Computed values

Crystal; Symmetry; System; Theory; Remark; Result
CdZnSe2; P3m1; -; TPSS; -; reciprocal of the direction-averaged inverse hole effective mass 0.261 mₑ
Ruddlesden–Popper Ba3O7Sn2; -; -; MACE-MPA-0+D3(BJ) (machine-learned potential); -; bulk modulus B 118 GPa
CuAu-I Ga0.5Al0.5As; -; +3% strain along the [100] axis, no transverse cell relaxation; DFT (LDA); doubtful; electron effective mass m* 0.14 mₑ
ordered Ti0.5Zr0.5Si; Pmc21; -; MACE-MPA-0 (machine-learned potential); -; bulk modulus B 150 GPa